First-principles data

Sc impurity at the bcc Mo Σ7 (321)[-111] symmetric tilt GB, 1 solute atom per 0.93 nm²; PBEsol (remark: only its sign in r2SCAN was checked against measurements); Rice-Wang change in the work of separation per solute atom (negative if embrittling) (solute at its most stable site on either fracture surface) -0.59 eV
Cu substituting for Si at the coincidence interface of Pnma NiSi(010) with Ta-terminated WC-type TaN(0001), one solute atom per 1.42 nm², matched at 5:19 surface cells, rotated by 7.4°, TaN strained by 3.5% and -3%; r2SCAN (remark: this method missed its lab check; an idealized interface, with no sites tried inside the TaN; the host has moments that may be an artifact; the conductor would break within itself first); Rice-Wang change in the work of separation per solute atom (negative if embrittling) (solute on the NiSi fracture surface) -0.35 eV; change in the work of separation per area (solute on the NiSi fracture surface) -0.04 J/m²
interfacial Ge in the Cu(111)/N-TaN(0001) coincidence interface (N-terminated TaN, WC structure type), one solute per 0.66 nm² of interface, lattice-matched at 4:3 surface cells with a 30° twist, mismatch strain of -0.6% and -0.6% taken up by TaN; PBEsol (remark: the same calculation in r2SCAN missed its lab check; an idealized interface, with no sites tried inside the TaN; the fracture surfaces are metastable); Rice-Wang change in the work of separation per solute atom (negative if embrittling) (solute on the TaN fracture surface) -1.12 eV
chlorine at the coincidence interface joining Ru(0001) to β-Si3N4(0001), one solute per 1.58 nm² of interface, lattice-matched at 25:3 surface cells with a 30° twist, mismatch strain of 2.6% and 2.6% taken up by Si3N4; RPBE (remark: the same calculation in r2SCAN missed its lab check; an idealized interface, with no sites tried inside the Si3N4; the fracture surfaces are metastable; includes a transfer of charge that parted faces wouldn't have); Rice-Wang change in the work of separation per solute atom (negative if embrittling) (solute on the Si3N4 fracture surface) -2.73 eV
Ru substituting for Al at the Σ9 (221)[1-10] symmetric tilt grain boundary in CsCl-type NiAl, 1 solute atom per 0.74 nm²; RPBE (remark: not checked against measurements; the cut leaves faces that lie above the crystal's plain ones); Rice-Wang change in the work of separation per solute atom (negative if embrittling) (solute at its most stable site on either fracture surface) 0.21 eV
substitutional Ti on the Ni sublattice at the Σ5 (210)/[001] STGB in fluorite NiSi2, 1 solute atom per 1.30 nm²; r2SCAN (remark: not checked against measurements; the cut leaves faces that lie above the crystal's plain ones); Rice-Wang change in the work of separation per solute atom (negative if embrittling) (solute at its most stable site on either fracture surface) -0.05 eV; change in the work of separation per area (solute at its most stable site on either fracture surface) -0.01 J/m²; free-surface segregation energy from its most stable form, off the lattice sites beside an empty Ni site, in bulk NiSi2 (negative if bound) (solute at its most stable site on either fracture surface) -2.10 eV
Ge at the coincidence interface of Ru(0001) with Ta-terminated WC-type TaN(0001), one solute atom per 1.01 nm², matched at 16:13 surface cells, rotated by 13.9°, TaN strained by 2.2% and 2.2%; PBEsol (remark: the same calculation in r2SCAN missed its lab check; an idealized interface, with no sites tried inside the TaN; the conductor would break within itself first); Rice-Wang change in the work of separation per solute atom (negative if embrittling) (solute on the Ru fracture surface) -1.03 eV
interstitial F at the coincidence interface of IrAl(110) with Ta-terminated WC-type TaN(0001), one solute atom per 1.14 nm², matched at 9:16 surface cells, rotated by 5.9°, TaN strained by -0.4% and -4.2%; PBEsol (remark: the same calculation in r2SCAN missed its lab check; an idealized interface, with no sites tried inside the TaN; the conductor would break within itself first); Rice-Wang change in the work of separation per solute atom (negative if embrittling) (solute on the IrAl fracture surface) -2.47 eV